MACE-MPA-0 (machine-learned potential) predicts that C1 N1 Sc4 (space group C2/m) has a volume of 16.7 Å³ per atom.

DFT-r2SCAN gives Co1 Ta1 V1 (space group Ima2) a volume of 13.9 Å³ per atom.

SevenNet-0 (machine-learned potential) gives La2 N2 Sn3 Y4 (space group I-4m2) a volume of 26.8 Å³ per atom.

DFT-PBEsol gives Mo3B4 (space group Immm) a volume of 9.5 Å³ per atom.

PET-OMat-S (machine-learned potential) predicts that Ge1 Ni1 Zr1 (space group P4/nmm) has a volume of 16.0 Å³ per atom.

DFT-r2SCAN gives K4Ba4Hg4Bi3Sb (space group P-43m) a volume of 36.9 Å³ per atom.

DFT-PBEsol predicts that Au6 Cu5 In1 (space group P2/m) has a volume of 15.0 Å³ per atom.

rVV10 gives Bi2 Sb4 Se3 Te6 (space group Cm) a volume of 32.8 Å³ per atom.

PET-OMat-S+D3(BJ) (machine-learned potential) predicts that ordered WSe0.25S1.75 (space group Cm) has a volume of 17.9 Å³ per atom.

DFT-PBEsol predicts that B4 Dy1 Mo1 (space group Pbam) has a volume of 10.3 Å³ per atom.

PET-OMat-S (machine-learned potential) predicts that Sn4GeTe5 (space group I4) has a volume of 32.1 Å³ per atom.

PET-OMat-S (machine-learned potential) predicts that Ge1 Zr2 (space group I4/mmm) has a volume of 20.2 Å³ per atom.

DFT-r2SCAN predicts that Ge3 Nb4 Si1 W2 (space group Amm2) has a volume of 15.9 Å³ per atom.

r2SCAN+D3(BJ)-ATM gives As1 Ga3 In1 Sb3 (space group R3m) a volume of 28.5 Å³ per atom.

DFT-PBEsol gives B8 Fe6 Ni1 Pt1 (space group C2) a volume of 8.2 Å³ per atom.

DFT-PBEsol predicts that Cs2 I5 Tl3 (space group C2/m) has a volume of 47.3 Å³ per atom.